First-principles data

interstitial hydrogen close to the interface of a-SiO2 on 1L MoS2, 0.4 Å inside 1L MoS2 from interface #1, 1 O neighbours at charge +1, 1 H neighbours at charge -1 by HSE06+D3(BJ) (remark: one site in one model; this method missed its lab check) → one third of the trace of the 95Mo hyperfine tensor A, atom with the most spin, charge state 0 38.4 MHz